Calculated properties

Calculations on an O atom (bonded to 3 In and 1 Ga; 3.95 Å from the defect) at interstitial H (charge -1; as a hydroxyl; nearest metals In at 2.7 Å, In at 2.7 Å, In at 2.7 Å, In at 2.8 Å and Ga at 3.1 Å) in amorphous In-Ga-Zn oxide (In:Ga:Zn = 3:1:1) with LAK on r2SCAN geometries (remark: such values missed their lab check; a learned potential made the glass; metals trap two of the electrons, and in HSE06 such forms are almost never as stable as charge +1; includes a lasting rearrangement of the glass) yield an electric quadrupole coupling constant C_Q of the O-17 nucleus of 2.85 MHz. Calculations on an O atom (bonded to 2 Ga and 1 Zn; 3.73 Å from the defect) at an O vacancy with one H 2.5 Å away (charge -1; as H on metal; the missing O was bonded to 2 Ga and 2 Zn; the metals nearest to the vacant site are Zn at 1.6 Å, Ga at 2.1 Å, Ga at 2.2 Å, Zn at 2.4 Å and Ga at 3.6 Å) in amorphous Ga-Zn-O with Ga:Zn = 2:1 with r²SCAN (remark: such values missed their lab check; a learned potential made the glass; metals trap two of the electrons; the sign means little, as η is near 1) yield an electric quadrupole coupling constant C_Q of the O-17 nucleus of -4.52 MHz and a ηQ of 0.95. Calculations on an O atom (bonded to 3 In and 1 Zn; 2.56 Å from the defect) at an O vacancy with one H 3.6 Å away (charge -1; as H on metal; the missing O was bonded to 2 In and 1 Ga; the metals nearest to the vacant site are Zn at 1.5 Å, In at 1.9 Å, Zn at 2.1 Å, Zn at 2.6 Å and Ga at 3.0 Å) in amorphous InGaZnO₄ generated with a cooling rate of 270 K/ps with r²SCAN (remark: such values missed their lab check; a learned potential made the glass; metals trap two of the electrons, and in HSE06 such forms are almost never as stable as charge +1; includes a lasting rearrangement of the glass) yield an electric quadrupole coupling constant C_Q of the O-17 nucleus of 1.45 MHz and a ηQ of 0.48. Calculations on an O atom (bonded to 3 In and 1 Zn; 2.76 Å from the defect) at interstitial H (charge +1; as a hydroxyl; nearest metals Zn at 2.2 Å, Zn at 2.5 Å, In at 2.6 Å, In at 2.6 Å and In at 2.8 Å) in amorphous In-Zn-O with In:Zn = 1:2 with LAK on r2SCAN geometries (remark: such values missed their lab check; a learned potential made the glass) yield an electric quadrupole coupling constant C_Q of the O-17 nucleus of 0.97 MHz. Calculations on an O atom (bonded to 2 In and 1 Zn; 2.98 Å from the defect) at an O vacancy holding one H (charge -1; as H on metal; the missing O was bonded to 4 In; nearest metals In at 1.7 Å, In at 2.4 Å, In at 2.5 Å, In at 2.5 Å and Zn at 2.8 Å) in amorphous In-Zn oxide (In:Zn = 2:1) with r²SCAN (remark: such values missed their lab check; a learned potential made the glass; it may ionize in a larger cell; metals trap two of the electrons, and in HSE06 such forms are almost never as stable as charge +1; includes a lasting rearrangement of the glass) yield an electric quadrupole coupling constant C_Q of the O-17 nucleus of 4.76 MHz and a ηQ of 0.81. With LAK on r2SCAN geometries, we obtain for an O atom (bonded to 3 In and 1 Zn; 3.91 Å from the defect) at an O vacancy with one H 2.5 Å away (charge -1; as H on metal; the missing O was bonded to 4 In; the metals nearest to the vacant site are In at 1.9 Å, In at 2.0 Å, In at 2.0 Å, In at 2.4 Å and In at 3.7 Å) in non-crystalline In–Ga–Zn oxide with [In]:[Ga]:[Zn] = 4:1:1 (remark: such values missed their lab check; a learned potential made the glass; the structure isn't a minimum in HSE06; it may ionize in a larger cell; metals trap two of the electrons, and in HSE06 such forms are almost never as stable as charge +1; includes a lasting rearrangement of the glass) an electric quadrupole coupling constant C_Q of the O-17 nucleus of 2.22 MHz. With HSE06 on r2SCAN geometries, we obtain for an O atom (bonded to 2 In and 1 Ga; 2.64 Å from the defect) at interstitial H (charge +1; as a hydroxyl; nearest metals Ga at 2.5 Å, Ga at 2.7 Å, Ga at 2.7 Å, In at 2.7 Å and Ga at 3.3 Å) in amorphous In-Ga-O with In:Ga = 1:2 (remark: such values missed their lab check; a learned potential made the glass) an electric quadrupole coupling constant C_Q of the O-17 nucleus of 6.00 MHz. With HSE06 on r2SCAN geometries, we obtain for an O atom (bonded to 4 In; 3.94 Å from the defect) at interstitial H (charge -1; as H on metal; nearest metals In at 1.8 Å, In at 2.6 Å, In at 2.9 Å, In at 3.0 Å and In at 3.1 Å) in amorphous In-Ga-Zn oxide (In:Ga:Zn = 10:1:1) (remark: such values missed their lab check; a learned potential made the glass; the structure isn't a minimum in HSE06; usually not the lowest form at this charge) an electric quadrupole coupling constant C_Q of the O-17 nucleus of 1.88 MHz. Calculations on an O atom (bonded to 2 In and 2 Zn; 3.31 Å from the defect) at an O vacancy holding two H (charge +2; as one H on metal and a hydroxyl; the missing O was bonded to 2 In and 2 Zn; nearest metals In at 1.9 Å, Zn at 2.1 Å, Zn at 2.2 Å, Ga at 3.1 Å and In at 3.2 Å) in non-crystalline In–Ga–Zn oxide with [In]:[Ga]:[Zn] = 1:1:4 with HSE06 on r2SCAN geometries (remark: such values missed their lab check; a learned potential made the glass) yield an electric quadrupole coupling constant C_Q of the O-17 nucleus of -2.27 MHz. Calculations on an O atom (bonded to 2 Ga and 1 Zn; 3.25 Å from the defect) at an O vacancy (charge 0; the missing O was bonded to 1 Ga and 2 Zn; nearest metals Ga at 1.4 Å, Zn at 1.5 Å, Zn at 1.8 Å, Ga at 3.3 Å and Ga at 3.4 Å) in amorphous Ga-Zn oxide (Ga:Zn = 1:1) with r²SCAN (remark: such values missed their lab check; a learned potential made the glass; the sign means little, as η is near 1) yield an electric quadrupole coupling constant C_Q of the O-17 nucleus of 3.51 MHz and a ηQ of 0.98. With r²SCAN, we obtain for an O atom (bonded to 2 In, 1 Ga and 1 Zn; 3.05 Å from the defect) at an O vacancy (charge +2; the missing O was bonded to 2 In and 2 Zn; nearest metals In at 2.3 Å, In at 2.6 Å, Zn at 2.7 Å, Zn at 3.0 Å and Zn at 3.1 Å) in non-crystalline In–Ga–Zn oxide with [In]:[Ga]:[Zn] = 2:1:3 (remark: such values missed their lab check; a learned potential made the glass) an electric quadrupole coupling constant C_Q of the O-17 nucleus of -2.99 MHz and a ηQ of 0.65. Calculations on an O atom (bonded to 4 Zn; 2.84 Å from the defect) at an O vacancy holding one H (charge +1; as H on metal; the missing O was bonded to 4 Zn; nearest metals Zn at 1.9 Å, Zn at 2.0 Å, Zn at 2.0 Å, Zn at 2.6 Å and In at 3.0 Å) in amorphous In-Zn oxide (In:Zn = 1:5) with HSE06 on r2SCAN geometries (remark: such values missed their lab check; a learned potential made the glass) yield an electric quadrupole coupling constant C_Q of the O-17 nucleus of 4.28 MHz. With LAK on r2SCAN geometries, we obtain for an O atom (bonded to 3 Zn; 2.94 Å from the defect) at interstitial H (charge +1; as a hydroxyl; nearest metals Zn at 2.3 Å, Zn at 2.4 Å, In at 2.7 Å, Zn at 2.9 Å and Zn at 3.2 Å) in amorphous In-Zn oxide (In:Zn = 1:3) (remark: such values missed their lab check; a learned potential made the glass; includes a lasting rearrangement of the glass) an electric quadrupole coupling constant C_Q of the O-17 nucleus of -3.80 MHz. Calculations on an O atom (bonded to 3 Ga at 1.81 to 1.88 Å) in amorphous In-Ga-O with In:Ga = 1:5 (quenched sample no. 8, free of defects) with r²SCAN (remark: such values missed their lab check; a learned potential made the glass) yield an electric quadrupole coupling constant C_Q of the O-17 nucleus of 5.92 MHz and a ηQ of 0.11. Calculations on an O atom (bonded to 3 In and 1 Ga; to 2 In and 1 Ga without the defect; 2.76 Å from the defect) at interstitial H (charge -1; as a hydroxyl; nearest metals Ga at 2.5 Å, In at 2.7 Å, In at 2.8 Å, In at 3.0 Å and Ga at 3.0 Å) in non-crystalline In–Ga–Zn oxide with [In]:[Ga]:[Zn] = 2:3:1 with LAK on r2SCAN geometries (remark: such values missed their lab check; a learned potential made the glass; it may ionize in a larger cell; metals trap two of the electrons, and in HSE06 such forms are almost never as stable as charge +1) yield an electric quadrupole coupling constant C_Q of the O-17 nucleus of -2.77 MHz. With r²SCAN, we obtain for an O atom (bonded to 1 In and 2 Ga; 3.41 Å from the defect) at interstitial H (charge -1; as H on metal; nearest metals Ga at 1.5 Å, Ga at 2.6 Å, Ga at 2.9 Å, In at 2.9 Å and Ga at 3.0 Å) in amorphous In-Ga-O with In:Ga = 1:1 (remark: such values missed their lab check; a learned potential made the glass; usually not the lowest form at this charge; includes a lasting rearrangement of the glass) an electric quadrupole coupling constant C_Q of the O-17 nucleus of 4.68 MHz and a ηQ of 0.49. With HSE06 on r2SCAN geometries, we obtain for an O atom (bonded to 3 Ga at 1.82 to 1.98 Å) (the lower in coupling of 2 such) in amorphous Ga-Zn-O with Ga:Zn = 5:1 (quenched sample no. 6, free of defects) (remark: such values missed their lab check; a learned potential made the glass) an electric quadrupole coupling constant C_Q of the O-17 nucleus of 5.39 MHz. With HSE06 on r2SCAN geometries, we obtain for an O atom (bonded to 2 In and 2 Ga; 3.54 Å from the defect) at an O vacancy holding two H (charge 0; as two H on metals; the missing O was bonded to 1 In and 2 Ga; nearest metals Ga at 2.1 Å, In at 2.1 Å, Ga at 2.4 Å, Ga at 3.2 Å and In at 3.7 Å) in non-crystalline In–Ga–Zn oxide with [In]:[Ga]:[Zn] = 3:2:1 (remark: such values missed their lab check; a learned potential made the glass) an electric quadrupole coupling constant C_Q of the O-17 nucleus of 3.37 MHz. With LAK on r2SCAN geometries, we obtain for an O atom (bonded to 3 Ga; 2.86 Å from the defect) at interstitial H (charge -1; as a hydroxyl; nearest metals Ga at 2.3 Å, Zn at 2.6 Å, In at 2.7 Å, Ga at 2.8 Å and In at 2.8 Å) in non-crystalline In–Ga–Zn oxide with [In]:[Ga]:[Zn] = 3:1:2 (remark: such values missed their lab check; a learned potential made the glass; it may ionize in a larger cell; metals trap two of the electrons, and in HSE06 such forms are almost never as stable as charge +1) an electric quadrupole coupling constant C_Q of the O-17 nucleus of 6.10 MHz. Calculations on an O atom (bonded to 1 Ga and 3 Zn; 2.89 Å from the defect) at an O vacancy (charge +2; the missing O was bonded to 1 Ga and 3 Zn; nearest metals Zn at 2.3 Å, Zn at 2.8 Å, Zn at 3.3 Å, Zn at 3.3 Å and Zn at 3.6 Å) in amorphous Ga-Zn oxide (Ga:Zn = 1:2) with LAK on r2SCAN geometries (remark: such values missed their lab check; a learned potential made the glass; includes a lasting rearrangement of the glass) yield an electric quadrupole coupling constant C_Q of the O-17 nucleus of 2.30 MHz. With r²SCAN, we obtain for an O atom (bonded to 1 Ga and 3 Zn; 3.32 Å from the defect) at interstitial H (charge -1; as a hydroxyl; nearest metals Zn at 2.2 Å, Zn at 2.3 Å, Zn at 2.3 Å, Zn at 2.4 Å and Zn at 2.5 Å) in amorphous Ga-Zn oxide (Ga:Zn = 1:5) (remark: such values missed their lab check; a learned potential made the glass; it may ionize in a larger cell; metals trap two of the electrons, and in HSE06 such forms are almost never as stable as charge +1) an electric quadrupole coupling constant C_Q of the O-17 nucleus of 3.26 MHz and a ηQ of 0.83. Calculations on an O atom (neighbours Ga at 1.86 Å (which has 4 O), Ga at 1.88 Å (4 O), Ga at 1.91 Å (4 O); 3.26 Å from the defect) at an O vacancy holding one H (charge +1; as H on metal; the missing O was bonded to 3 Ga; nearest metals Ga at 1.9 Å, Ga at 2.1 Å, Ga at 2.1 Å, Ga at 3.0 Å and Ga at 3.2 Å) in amorphous Ga₂O₃ with HSE06 on r2SCAN geometries (remark: such values missed their lab check; a learned potential made the glass) yield an electric quadrupole coupling constant C_Q of the O-17 nucleus of 6.39 MHz and a ηQ of 0.33. With r²SCAN, we obtain for an O atom (bonded to 1 In, 1 Ga and 1 Zn; 2.54 Å from the defect) at interstitial H (charge -1; as H on metal; nearest metals Zn at 1.6 Å, Ga at 1.9 Å, Ga at 3.0 Å, Ga at 3.1 Å and Ga at 3.2 Å) in non-crystalline In–Ga–Zn oxide with [In]:[Ga]:[Zn] = 1:2:1 (remark: such values missed their lab check; a learned potential made the glass; usually not the lowest form at this charge) an electric quadrupole coupling constant C_Q of the O-17 nucleus of 4.90 MHz and a ηQ of 0.41. Calculations on an O atom (bonded to 4 In; 3.62 Å from the defect) at interstitial H (charge -1; as a hydroxyl; nearest metals In at 2.6 Å, In at 2.8 Å, In at 2.8 Å, In at 2.8 Å and In at 2.8 Å) in amorphous In-Zn-O with In:Zn = 5:1 with HSE06 on r2SCAN geometries (remark: such values missed their lab check; a learned potential made the glass; it may ionize in a larger cell; metals trap two of the electrons, and in HSE06 such forms are almost never as stable as charge +1; includes a lasting rearrangement of the glass) yield an electric quadrupole coupling constant C_Q of the O-17 nucleus of 2.65 MHz.